DFT results

kotulskite (PdTe) was studied in GGA-PBEsol, where its density of states within about 0.4 eV of the Fermi energy equals 0.508 states/eV per atom.
A Nb substitutional on Sc in orthorhombic Sc2Zn3In3 (Pmmm, orthorhombic) (Nb doping level: 12.5%) was studied in r²SCAN, where its density of states within about 0.4 eV of the Fermi energy equals 0.391 states/eV per atom.
Ge substituting for Bi (next to 6 Hf) in Hf3TiBi2P2 (P3m1) (1 in 8) was studied in GGA-PBEsol, where its density of states within about 0.4 eV of the Fermi energy equals 0.431 states/eV per atom.
Within HSE06, Sn substituting for As (site 1 of 3) in Ba2AuCu3As4 (C222) (1 in 12) is found to have a density of states within about 0.4 eV of the Fermi energy of 0.290 states/eV per atom.
A neutral vacancy on the Al sublattice (site 3 of 3) in orthorhombic TiCo6Al5 (Cmmm, orthorhombic) (36 atoms per supercell) was studied in HSE12s, where its density of states within about 0.4 eV of the Fermi energy equals 0.222 states/eV per atom.
orthorhombic Ni5AlIn2 (Cmmm, orthorhombic) was studied in r²SCAN, where its density of states within about 0.4 eV of the Fermi energy equals 0.540 states/eV per atom and its enthalpy of mixing ΔH_mix from the Cmmm end members Ni5Al3 and Ni5In3 equals 31.52 meV atom⁻¹.
N substituting for Se (next to 2 Cu and 2 Ge) in orthorhombic Cu2GeSe3 (Imm2) (1 in 15) was studied in PBEsol+D3(BJ), where its density of states within about 0.4 eV of the Fermi energy equals 0.288 states/eV per atom.
Within r²SCAN, a neutral vacancy on the Pt sublattice (site 2 of 5) in tetragonal WRhPt14 (P4/mmm, tetragonal) (32 atoms per supercell) is found to have a density of states within about 0.4 eV of the Fermi energy of 1.164 states/eV per atom.
Within MS0, a neutral Ge-on-Nb antisite in hexagonal NbPtGe (P-6m2, hexagonal) (36 atoms per supercell) is found to have a density of states within about 0.4 eV of the Fermi energy of 0.586 states/eV per atom.
Within AM05, orthorhombic VFeP (Pnma, orthorhombic) is found to have a density of states within about 0.4 eV of the Fermi energy of 0.788 states/eV per atom.
Within AM05, a neutral vacancy on the Sn sublattice in tetragonal Rh2PtSn (P4/mmm, tetragonal) (32 atoms per supercell) is found to have a density of states within about 0.4 eV of the Fermi energy of 0.987 states/eV per atom.
Within HSE06, a neutral Ni-on-V antisite in VNi3Se4 (P-43m) (32-atom cell) is found to have a density of states within about 0.4 eV of the Fermi energy of 0.627 states/eV per atom.
A neutral B vacancy in Co8NiB2Si4 (I-42m) (30-atom cell) was studied in GGA-PBEsol, where its density of states within about 0.4 eV of the Fermi energy equals 0.943 states/eV per atom.
An Au substitutional on Co (4-fold site) in cubic Ti4Co7Ge6 (Im-3m, cubic) (1 out of 14) was studied in HSE06, where its density of states within about 0.4 eV of the Fermi energy equals 0.519 states/eV per atom.
A W substitutional on Ti in tetragonal ZrTiPd2Cu2Al2 (P-4m2, tetragonal) (1 out of 4) was studied in r²SCAN, where its density of states within about 0.4 eV of the Fermi energy equals 0.338 states/eV per atom.
Within r2SCAN+D3(BJ)-ATM+SOC, a neutral Sc-on-Ag antisite (next to 6 Ag and 8 Sc) in tetragonal Sc2Ag3 (I4/mmm, tetragonal) (25 atoms per supercell) is found to have a density of states within about 0.4 eV of the Fermi energy of 0.752 states/eV per atom.